[DFT-LDA] CaHg₂(112̄0) slab (P6/mmm, no. 191), slab thickness = 12.2 Å (remark: doubtful: it includes the strain energy of another functional's geometry): surface energy γ = 1.0 J/m2
[DFT (PBEsol)] Ca2AgGa5 (P21/m), neutral Ag vacancy, 32-atom cell, from the pure elements: defect formation enthalpy ΔH_f = 0.9 eV
[DFT (r2SCAN)] In5P2As3 (I-4m2), (100) surface, 4.2 Å film: surface energy γ = 0.5 J/m2
[DFT (PBEsol)] Mg₂Au₃Cu(010) slab (Cmmm, no. 65), slab thickness = 20.2 Å: electron work function = 4.4 eV